compound  space group  theory  N(EF) [per eV per atom]
Sr4MgRh  C2/c  DFT (r2SCAN)  0.71